Task: estimate the r²SCAN molecular dynamics result for one impact of a neutral 50 eV Ar atom on hydroxylated monoclinic HfO2(-111), with 2.3 terminal OH and 2.3 bridging OH per nm², after 4.6 exchanges per nm² of OH for F (incident along the normal, aimed at a point 0.1 Å from the highest Hf atom, on a line that passes 1.88 Å from F 0.6 Å above the top and 0.10 Å from Hf 0.4 Å below the top, slab at 0 K, depths below the host's highest atom, negative above it) (remark: the pseudopotentials make the closest collision's repulsion too high; one trajectory, not a mean).
Answer: ΔE_pot at 26.8 fs 13.37 eV, ΔE_pot at 33.7 fs 3.36 eV, ΔE_pot at 40.1 fs 5.44 eV, ΔE_pot at 46.4 fs 6.92 eV, ΔE_pot at 86.7 fs 17.76 eV and ΔE_pot at 422.5 fs 12.09 eV

Task: estimate the B2GP-PLYP-D3(BJ)//ωB97X-D3(BJ) result for the electron-induced fragmentation of PCl2(hmds) vapor into PCl2 + hmds⁺ (rearranged) + 2 e⁻ (hmds: bis(trimethylsilyl)amido) (remark: not checked against measurements).
Answer: thermochemical reaction threshold ΔE(0 K) 9.27 eV

Q: What does harmonic transition-state theory on RPBE//rev-vdW-DF2 give for the reaction Al(CH3CH(CH2)CH3)2(hfac)* → Al(CH3CH(CH2)CH3)(hfac)* + CH3CH(CH2)CH3* on Al/Cu-terminated θ-CuAl2(101) (hfac: hexafluoroacetylacetonate) (remark: the surface itself rearranges; the barrier may be far too high, as the top wasn't joined to the reactant; no saddle, as the path falls straight to the products; further bonds break past the saddle; the reactant is unbound in this method, so this means little)?
A: The log10 kf(200 °C) in s⁻¹ is 9.6, the log10 kf(300 °C) in s⁻¹ is 10.2 and the log10 kf(400 °C) in s⁻¹ is 10.6.

Q: What does ωB97X-D3(BJ) give for the gas-phase proton-transfer reaction RuF5 + HCOOH → Ru(HCOO)F4 + HF?
A: The 298 K reaction entropy at 1 bar is -42.8 J/(mol K) and the zero-point energy difference (products minus reactants) is -4.4 kJ mol⁻¹.

Q: What does HSE06 give for Cl on O's site next to a vacancy of O in ZrSiO4 in I41/amd (in the lowest form on its migration path) (remark: not checked against measurements)?
A: The lowest of the three principal elastic dipole components, charge +1, Fermi level pinned to the VBM (positive = lattice dilation) is -2.4 eV, the P2 (principal elastic dipole components ordered P1 ≤ P2 ≤ P3, positive = expansive), q = +1, EF = E_VBM is 5.4 eV and the most positive principal value of the elastic dipole tensor for charge state +1, Fermi level pinned at the VBM (positive for an expansive defect) is 21.9 eV.

Task: estimate the LAK on r²SCAN geometries result for an O atom (bonded to 2 Ga and 1 Zn; 3.28 Å from the defect) at an O vacancy (charge +2; the missing O was bonded to 3 In and 1 Ga; nearest metals In at 2.4 Å, In at 2.4 Å, In at 2.5 Å, Ga at 2.6 Å and Ga at 2.6 Å) in In-Ga-Zn oxide (amorphous, 2:3:1 metal atomic ratio) (remark: such values missed their lab check; a learned potential made the glass; includes a lasting rearrangement of the glass).
Answer: ¹⁷O quadrupole coupling C_Q (eQV_zz/h) 5.01 MHz

Task: estimate the LC-ωPBE-D3(BJ)/SMD//B3LYP-D4 result for the aqueous cleavage of the W-O bond of WO2(OH)-OWO2OH (a cluster model of WO3) by H3PO4 (1 further explicit water, etchant at 1 mol/L, an alternative to the lowest path found, a path on which the metal first binds the new group) (remark: this method missed its lab check; the metal has fewer neighbors than in many solids, so may react far more easily than its film; the metal may hold too few waters; ωB97M-V's barriers on metals are below measured ones; forms with a further bridge, which can be much lower, were left out).
Answer: overall free-energy barrier ΔG‡ (25 °C, largest climb from the reactants or any earlier minimum) 44.1 kJ mol⁻¹

Task: estimate the RPBE ΔSCF on r²SCAN+rVV10 geometries result for a C atom (in C14H17Ru; bonded to H and 2 C, and to Ru of the surface) of reacted Ru(EtCp)2 (split into C14H17Ru (on Al and Ru) and H (on Ru)) on bare RuAl (110) substrate (adsorbate coverage of 1.00 per nm²) (remark: not checked against measurements; other products may be lower).
Answer: core-level C 1s binding-energy shift (relative to C bonded to H, 2 C and Ru in gaseous Ru(EtCp)2, the higher in binding energy of 2 such, after adding the adsorbate-free surface's work function) -1.37 eV

Q: What does r²SCAN+rVV10 give for the band of the in-plane vibration of H bonded to three Mo (mixed with the up-and-down vibration of H bonded to three Mo; the lower in wavenumber of 2 such; one mode per cell) at the reacting site before the step Et* + H* → C2H6 (earlier: C2H6 dissociates at a bond to H) on clean Mo(110) (A_cell = 1.1 nm²)?
A: The portion of the band attributable to the stated motion is 79 %.

Q: What does r²SCAN+rVV10 give for the band of the Ge-Si stretch of Si bonded to three Cl and Ge (mixed with the symmetric Si-Cl stretch of Cl bonded to Si; skeletal bend at Si bonded to three Cl and Ge; one mode per cell) at the reacting site after the step SiCl2(g) + Cl* → SiCl3* (at a surface Ge atom next to Si) on Si(001)(2×1)-Cl (A_cell = 2.4 nm²) (remark: the product may have lower forms)?
A: The harmonic frequency is 324 cm⁻¹.

Task: estimate the HSE06 result for V_Ge near the interface of SiO2 on a strain-relaxed Si0.25Ge0.75(001) substrate (3.3 Å deep in Si0.25Ge0.75 from interface 2, site coordinated by 3 Ge and 1 Si) (remark: one site in one model; a nearby site is lower; a lower state of another sort isn't counted; this method missed its lab check).
Answer: ε_vert(0→-1) − E_VBM(Si0.25Ge0.75) 0.25 eV, energy gained by relaxing the defect in charge state -1 from the geometry of charge state 0 0.13 eV, ε_vert(-1→0) − E_VBM(Si0.25Ge0.75) 0.02 eV, energy gained by relaxing the defect in charge state 0 from the geometry of charge state -1 0.10 eV and ΔQ (0/-1) 2.7 amu^½ Å

Task: estimate the rev-vdW-DF2 result for the band of the antisymmetric C-H stretch of CH3 bonded to N (2 modes per cell) at the reacting site after the step SiMe3(NMe2) → SiMe3* + NMe2* on bare Rh(111) (1.0 nm² cell) (remark: the product may have lower forms).
Answer: mean bond distance of the stretching bonds 1.106 Å

Q: What does optB86b-vdW on r²SCAN geometries give for cadmium diffusion by exchange with a vacancy in NbSi2 in P6_222 (at a Si lattice site with a paired Si vacancy, rich limits bounded by the pure elements or by spontaneously forming vacancies, no competing compounds included) (remark: the same calculation in r2SCAN missed its lab check; diffusion in real samples may be far faster)?
A: The diffusion activation energy at the equilibrium vacancy concentration under Nb-rich conditions is 2.32 eV and the diffusion activation energy at the equilibrium vacancy concentration under Si-rich conditions is 3.12 eV.

Task: estimate the r2SCAN result for Cl_O in amorphous Ga-Zn oxide (Ga:Zn = 1:2) (average over sites) (remark: a learned potential made the glass; not checked against measurements; some of its traps are shallow in r2SCAN, and may ionise in a larger cell).
Answer: (+/-) charge transition level below the CBM -0.60 eV

Task: estimate the r²SCAN+rVV10 result for a top Hf atom (originally bonded to 6 F) carrying 4 OCH3 (the surface has 4 F fewer) on amorphous HfF4 model (A = 1.39 nm² per surface cell) (remark: a state may be metastable; one site of one small amorphous model).
Answer: atomic charge of Hf from Bader analysis 2.73 e, sum of the Bader charges of the ligands -2.45 e, Δz of the Hf atom (positive outward) 0.11 Å, shortest bond length between the Hf atom and the surface 2.14 Å and CN of Hf to the surface (remaining bonds, excluding ligands) 2

Q: What does r²SCAN+rVV10 on rev-vdW-DF2 geometries give for an ordered monolayer of the thiol C18H38S (R-SH → RS* + ½ H2, R = octadecyl) on bare Cu(110) (3.72 molecules per nm², 1 per cell) (remark: this kind of calculation missed its lab check; without the metal adatoms that real thiolates bind; such changes were mostly too negative; a thicker slab binds a little more weakly)?
A: The Φ_coated − Φ_uncoated is -0.63 eV.